First-principles data

* Cs3HgCd2Br9 (space group P-3m1): r2SCAN+rVV10 formation energy from the elements -1.37 eV/atom